Ti2TaGeB4 [P3m1, #156] by r2SCAN meta-GGA => incompressibility 225 GPa
scheelite-type hafnium germanate by r2SCAN meta-GGA => incompressibility 238 GPa; vs experiment: bulk modulus = 242 GPa
Y4Cu3Al5 [Amm2, #38] by r2SCAN meta-GGA => incompressibility 87 GPa
Gd2ReB6 [Pmma] by DFT (PBE) => incompressibility 196 GPa